DFT results

rhombohedral La3Pt8Sn in R3m | r²SCAN | unscreened plasma frequency: 2.68 eV | RMS Fermi velocity: 3.02 ×10⁵ m/s | λ × ρ_0: 22.7 ×10⁻¹⁶ Ω m² | smallest intraband plasma frequency: 2.33 eV | largest intraband plasma frequency: 2.84 eV | best-axis ρλ: 20.6 ×10⁻¹⁶ Ω m²
Pd4Cu3Al in I4/mmm | r²SCAN (remark: metallic, and in good metals electrons carry most of the heat) | Pugh ratio (K/G): 3.27 | longitudinal speed of sound: 4.97 km/s | shear-wave speed c_s: 2.32 km/s | v_m: 2.61 km/s | Debye temperature θ_D: 328 K | minimal lattice thermal conductivity (k_min): 0.95 W/m·K